DFT results

formula & system & method & remark & result \\
\hline
process ReOF5(g) + e⁻ → ReOF4(g) + F⁺(g) + 2e⁻ & - & r2SCAN-D4//ωB97X-D3(BJ) & not checked against measurements & 0 K thermochemical threshold energy 20.75 eV \\
gaseous BMe2Cl & name: chlorodimethylborane & ωB97M-V//ωB97X-D3(BJ) & - & IP_vert 10.72 eV; adiabatic ionization potential 10.27 eV \\
water interstitial (H2O or 2 OH) in a-InGaZnO4 (quench rate 3 K ps⁻¹) & charge 0, as two hydroxyls, with O bonded to Ga at 1.92 Å, Zn at 1.96 Å, and O bonded to Ga at 1.92 Å, Zn at 2.06 Å, In at 2.28 Å & r²SCAN & a learned potential made the glass & maximum harmonic wavenumber ν̃_max of the defect atoms, host held fixed 3499 cm-1; mean Bader atomic charge Q_B of the specified O atoms -1.30 e \\
sphalerite-type GaN with Mg and Hf occupying 16.7% and 16.7% of the cation sublattice, respectively & relaxed lattice parameters and positions (zero stress), one Ga32Mg8Hf8N48 SQS, no configurational averaging & r2SCAN+rVV10 & not checked against measurements & a-axis lattice constant 4.597 Å \\